Simulation summary

With HSE, we obtain for SrNb<sub>2</sub>Cu<sub>2</sub> in I4/mmm, tetragonal a volume per atom of 20.3 A^3/atom.
Calculations on ZrTaNb<sub>4</sub>N<sub>6</sub> in P-6m2, hexagonal with r2SCAN+SOC yield an E<sub>f</sub> of -1.38 eV per atom.
With HSE06+D3, we obtain for VSeBr in P2<sub>1</sub>/m, monoclinic (2 GPa) a magnetization M of 0.67 μB/atom.
Calculations on GeTe<sub>2</sub> in I4/mmm, tetragonal with rVV10 yield an E<sub>f</sub> of 0.02 eV per atom.